a free-standing (-111) film of 3 cation layers cut from monoclinic (P21/c) HfO2, with 4 H2O taken up on each face per 44 Å² cell by r²SCAN+rVV10 (remark: not checked against measurements; some molecules are loosely bound and turn easily; sensitive to the arrangement of H) -> magnitude of the difference between its faces' vacuum levels 0.03 eV, change in ionisation energy from the bare film (from the bulk band edge, mean of both faces) -1.81 eV
trivalent silicon defect bonded to three carbon atoms near the interface of SiO₂ on the polar faces of 4H-SiC, 0.8 Å into the 4H-SiC from interface 1, the Si face, (0001), of 4H-SiC against SiO2, total charge 0, reaction: Si-Cl + H2O → Si-OH + HCl by r²SCAN + harmonic transition-state theory (remark: one path at one site in one model; an end point may not be fully relaxed; only H's modes are counted, with one too many at the saddle; no tunnelling; not checked against measurements) -> kinetic isotope effect on the forward rate, hydrogen over deuterium (at 125 °C) 1.0, kinetic isotope effect on the forward rate, hydrogen over deuterium (at 400 °C) 1.0
tetragonal (P42/nmc) HfO2 with uncompensated vacancies on 6.25% of the O sites, stress-free, Hf32O60 cell by r2SCAN (remark: not checked against measurements; the tetragonal cell is distorted, and is tetragonal only on average) -> mean optical permittivity 5.68
amorphous 1:3:6 indium-gallium-zinc oxide, O atom (bonded to 2 Ga and 1 Zn at 1.82 to 2.00 Å), melt-quench model no. 1, without defects by r2SCAN (remark: such values missed their lab check; a learned potential made the glass) -> quadrupole coupling C_Q of ¹⁷O 5.14 MHz, field-gradient asymmetry η 0.59
gas-phase reaction ZnCl2(NCMe) → ZnCl2 + MeCN, NCMe: acetonitrile by a collision-limit estimate on ωB97M-V//PBE0-D3(BJ) (remark: not checked against measurements) -> log10 of an upper bound on the high-pressure rate constant in s⁻¹ (200 °C) 8.6, log10 of an upper bound on the high-pressure rate constant in s⁻¹ (300 °C) 9.7, log10 of an upper bound on the high-pressure rate constant in s⁻¹ (400 °C) 10.5
melt-quenched amorphous InGaZnO₄ (quench rate 270 K/ps), In atom (bonded to 5 O; 3.42 Å from the defect) at an O vacancy holding two H (charge +2; as one H on metal and a hydroxyl; the missing O was bonded to 1 In, 1 Ga and 2 Zn; nearest metals Ga at 1.8 Å, In at 2.1 Å, Zn at 2.4 Å, Zn at 2.5 Å and In at 3.5 Å) by r2SCAN (remark: such values missed their lab check, which had only other elements; a learned potential made the glass) -> quadrupole coupling C_Q of ¹¹⁵In -99 MHz, field-gradient asymmetry η 0.39
monoclinic ZrO2 (P21/c), C on O's site next to F on O's site, charge -1, on the O site with 4 Zr at 2.15 to 2.27 Å and the O site with 3 Zr at 2.05 to 2.16 Å, atom: F with 3 Zr at 2.11 to 2.35 Å, 3 O at 2.56 to 2.71 Å and 1 C at 2.61 Å, part of the defect by PBEsol ΔSCF on r²SCAN geometries (remark: such values missed their lab check, which had only other elements) -> core-level F 1s binding-energy shift (relative to F on O's site at charge +1) -0.77 eV
Si(100)-(2×1), with one NH2 and one H on each dimer, and every NH2 on the same side of the row, Cl atom (in Cl3Hf; bonded to Hf; one of 3 alike) of the adsorbed product of the step N-H* + HfCl4 → N-HfCl3* + HCl, coverage 0.85 per nm² by PBEsol ΔSCF on r²SCAN+rVV10 geometries (remark: not checked against measurements; the product may have lower forms) -> core-level Cl 2p3/2 binding-energy shift (relative to Cl bonded to Hf in gaseous HfCl4) -3.54 eV
substitutional Cl at the Al site 2.1 Å below the Al/Co-terminated CoAl(110) surface by rev-vdW-DF2 (remark: this method missed its lab check on pure metals) -> substitution energy (Cl taken from gaseous HCl minus ½ H2, Al returned to solid Al) 4.43 eV, segregation energy (from the like site 4.1 Å deep, negative if this site is favored) -0.85 eV
wurtzite OZn, vacancy on the Zn sublattice, charge 0, spin 1, about Cs symmetry, nucleus: O with 4 Zn at 1.95 to 1.99 Å, 3.02 Å from the atom with the most spin, mean of 2 alike by DD-PBE0 on HSE06 geometries -> isotropic ¹⁷O hyperfine coupling a -1.87 MHz, axial ¹⁷O hyperfine coupling b (A∥ = a + 2b) -3.17 MHz, quadrupole coupling eQVzz/h of ¹⁷O -0.67 MHz, net spin on the atom (in its Voronoi cell) 0.034 electrons
W(110) (clean surface), (cyclopentadienyl)tris(dimethylamido)hafnium adsorbed on a full inhibitor layer of butyl(dimethylamino)dimethylsilane (bound by SiMe2(nBu)(NMe2) → SiC8H20N* + ½ H2; 2.0 per nm²), 1.48 nm² supercell by rev-vdW-DF2//r²SCAN+rVV10 (remark: not checked against measurements) -> molecular adsorption energy (negative if bound) -0.83 eV
the gas-phase dissociative electron attachment e⁻ + SiMe(SH) → SiMe + SH⁻ by ωB97M-V//ωB97X-D3(BJ) (remark: not checked against measurements) -> thermochemical threshold energy at 0 K 1.59 eV
vapor-phase elimination of atomic Cl from Si(SiH₃)Cl₃ to give Si(SiH₃)Cl₂ by r²SCAN-D4//ωB97X-D3(BJ) (remark: not checked against measurements) -> bond dissociation energy at 0 K 4.49 eV
amorphous Al₂O₃ surface with an OH density of 7.2 nm⁻², etch step *Al + *OH + HF(g) + H2O(g) → *Al-F + H2O(g) + H2O(g) (HF turning OH into H2O, with H2O as the proton's relay), 1.11 nm² surface cell by ωB97M-V//r²SCAN+rVV10 (remark: not checked against measurements; one patch of a glass that a learned potential made; the surface is metastable, as it has a lower form) -> co-adsorption energy of both molecules before reaction (negative if bound) -1.43 eV, reaction energy (from the separated reactants to the separated products) -0.50 eV, reaction energy (from the separated reactants to the separated products, at the best site found) -0.70 eV, reaction energy (from the separated reactants to the adsorbed products, before desorption) -1.45 eV
Ru(0001) (clean surface), reaction AlMe2(OiPr) → AlMe(OiPr)* + Me* (AlMe2(OiPr) = isopropoxodimethylaluminium) at a full inhibitor layer of acetylacetone (enol) (bound by Hacac → C5H7O2* + ½ H2; 2.5 per nm²), less one molecule per cell,, 1.57 nm² supercell by optB88-vdW//r²SCAN+rVV10 (remark: not checked against measurements) -> transition-state energy (relative to the separated reactants) -1.43 eV, activation barrier (from the adsorbed state) 0.21 eV
two-atom system of uncharged Kr and Bi in free space, state: lowest found, energy reference: free atoms by scalar-relativistic Hartree-Fock (remark: not checked against measurements) -> interaction energy (0.8 Å apart) 708.2 eV, interaction energy (0.9 Å apart) 443.0 eV, interaction energy (1 Å apart) 285.1 eV
clean (101̄0) surface of AlN, Cl atom (in AlCl2; bonded to Al) of reacted AlCl3 (split into AlCl2 (on Al and N) and Cl (on Al)), 1.08 nm⁻² coverage by r²SCAN ΔSCF on r²SCAN+rVV10 geometries (remark: not checked against measurements; other products may be lower) -> core-level Cl 2p3/2 binding-energy shift (relative to Cl bonded to Al in gaseous AlCl3) -1.66 eV, initial-state part of the Cl 2p3/2 shift (relative to Cl bonded to Al in gaseous AlCl3) -0.09 eV, final-state (screening) part of the Cl 2p3/2 shift (relative to Cl bonded to Al in gaseous AlCl3) -1.57 eV
amorphous organosilicate dielectric (SiCOH) averaging 0.33 methyl groups per silicon atom (simulated as Si₃₀C₁₀O₅₅H₃₀), reaction Si-CH3 + H2O → Si-OH + CH4 of one molecule with one Si-CH3 bond, at one 1.83 Å Si–C linkage selected for a low-energy saddle point, target Si bonded to 3 O and 1 C, leaving C to 3 H and 1 Si, with Si–C–X angles of 109°, 111° and 113° by transition-state theory on r²SCAN+rVV10 (remark: not checked against measurements; the glass is a bond-switching model; may be several orders of magnitude too high; no tunnelling or back reaction) -> log10 of the rate constant in s⁻¹ (once the molecule is beside the bond, 25 °C) -16.9, log10 of the rate per bond in s⁻¹ (in equilibrium with the gas at 1 bar, 25 °C) -18.3
the aqueous oxidation of the Si-H bond of Si-H at a corner of a ten-atom cage cut from silicon and capped with H, as on a (111) face (a cluster model of silicon) by peracetic acid, 3 further explicit waters, etchant at 1 mol/L, one-step oxidation by LC-ωPBE-D3(BJ)/SMD//B3LYP-D4 (remark: this method missed its lab check; the change with temperature is unreliable; B3LYP-D4 and ωB97M-V disagree, so the saddle may be misplaced) -> log10 of the Eyring rate per bond in s⁻¹ (80 °C, 1 mol/L of etchant) -11.7
proton bound to O at the 180° domain wall on (100) in tetragonal BaTiO3, coherently strained on SrTiO₃, defect in the +1 charge state at (0, 0.5, 0.5) of the non-polar reference cell, areal defect density on the wall 1/65 Å⁻², flat-wall migration by HSE06 on r²SCAN+rVV10 geometries (remark: not checked against measurements; uncorrected for its images' field, which can attract the wall; may not be converged with the cell's length) -> barrier for the wall to step through the defect (easier direction) 0.407 eV, barrier for the wall to step through the defect (harder direction) 0.421 eV, highest overall climb for the wall to pass the defect (easier direction) 0.427 eV, highest overall climb for the wall to pass the defect (harder direction) 0.429 eV
methylated amorphous SiO2 (a model of SiOCH), with 2.8 Si-CH3 and 1.4 OH per nm², tris(acetylacetonato)ruthenium adsorbed on a full inhibitor layer of acetic acid (bound by AcOH + OH* → C2H3O2* + H2O; 0.7 per nm²), 1.45 nm² cell, gas at 10 Pa by transition-state theory on rev-vdW-DF2//r²SCAN+rVV10 (remark: not checked against measurements; crowded by its periodic images; one patch of a glass that a learned potential made; the slab may have a lower form; with estimated vibrations) -> log10 of the equilibrium fractional coverage by the intact molecule, ignoring reactions (250 °C) -7.0
adsorbed Si atom on Ru/Si-terminated RuSi(211) (CsCl type), unreconstructed surface by PBEsol + transition-state theory with r²SCAN vibrations (remark: the same calculation in r2SCAN missed its lab check on pure metals' adatoms; this ideal face wouldn't be stable in equilibrium) -> log10 of the defect's own diffusion coefficient in cm²/s at 300 °C (across [01-1]) -11.8
gas-phase dissociation Co(CO)(NO)(CNMe) → Co(CO)(CNMe) + NO, CNMe: methyl isocyanide by ωB97M-V//ωB97X-D3(BJ) (remark: not checked against measurements; the double hybrid and the other functionals disagree; spin-contaminated) -> bond dissociation energy at 0 K 1.54 eV
isolated indium adatom on an unsupported 2H-MoTe₂ monolayer by dielectric-dependent range-separated hybrid r²SCAN (remark: a charge is only barely stable) -> most stable charge with Fermi level in mid gap 1 e, highest stable charge 1 e, lowest stable charge -1 e